Simulation summary

When electrons in the conduction band of SnS2 (tin(IV) sulfide) [#166] is calculated with HSE06+SOC, the highest power factor over relaxation time (300 K) is 15 ×10¹⁰ W/(m K² s), the highest power factor over relaxation time (600 K) is 33 ×10¹⁰ W/(m K² s) and the highest power factor over relaxation time (900 K) is 52 ×10¹⁰ W/(m K² s).
We ran HSE06+SOC on holes in ilmenite-type LiAsO3 [R-3] and found that its highest power factor over relaxation time (300 K) is 26 ×10¹⁰ W/(m K² s), its highest power factor over relaxation time (600 K) is 34 ×10¹⁰ W/(m K² s) and its highest power factor over relaxation time (900 K) is 32 ×10¹⁰ W/(m K² s).
We ran HSE06+SOC on hole transport in Bi3AsS3 [#11] and found that its highest power factor over relaxation time (300 K) is 12 ×10¹⁰ W/(m K² s), its highest power factor over relaxation time (600 K) is 31 ×10¹⁰ W/(m K² s) and its highest power factor over relaxation time (900 K) is 53 ×10¹⁰ W/(m K² s).
We ran HSE06+SOC on electrons in Y2GeO5 [P21/c] and found that its highest power factor over relaxation time (300 K) is 2.8 ×10¹⁰ W/(m K² s), its highest power factor over relaxation time (600 K) is 7.7 ×10¹⁰ W/(m K² s) and its highest power factor over relaxation time (900 K) is 14 ×10¹⁰ W/(m K² s).
When hole transport in BiCa2Ba2SbO [#107] is calculated with HSE06+SOC, the highest power factor over relaxation time (300 K) is 4.5 ×10¹⁰ W/(m K² s), the highest power factor over relaxation time (600 K) is 9.5 ×10¹⁰ W/(m K² s) and the highest power factor over relaxation time (900 K) is 14 ×10¹⁰ W/(m K² s).
When hole transport in stannite-type InZn2CuS4 is calculated with r2SCAN+SOC (remark: The undoped crystal's own electrons and holes change the coefficient by 10 μV/K or more up to 10¹⁸ per cm³ at 900 K, and the second set's often at heavier doping and lower temperature too. Those values hang on the gap, and on giving electrons and holes the same relaxation time. r2SCAN usually makes a gap too narrow. HSE06 gives these bands a gap of 2.04 eV), the highest power factor over relaxation time (with a coefficient of at least 100 microvolt per K, 300 K) is 19 ×10¹⁰ W/(m K² s).
We ran r2SCAN+SOC on holes in SnBrCl [Pnma] and found that its highest power factor over relaxation time (300 K) is 19 ×10¹⁰ W/(m K² s), its highest power factor over relaxation time (600 K) is 36 ×10¹⁰ W/(m K² s) and its highest power factor over relaxation time (900 K) is 44 ×10¹⁰ W/(m K² s).
We ran HSE06 on hole transport in PbCuTm [#186] and found that its highest power factor over relaxation time (900 K) is 0.013 ×10¹⁰ W/(m K² s).